First-principles data

Crystal & Symmetry & System & Theory & Result \\
\hline
YAG (Y$_3$Al$_5$O$_{12}$) & Ia$\bar{3}$d & Zr substituting for Y & r²SCAN with HSE06 band edges & luminescence band width at 300 K for capture of a hole by the defect with charge 0 0.66 eV \\
Li2O & Fm-3m & interstitial Li, in the growth that favours it most & r²SCAN with HSE06 band edges & formation energy for E$_F$ in the middle of the band gap 0.89 eV \\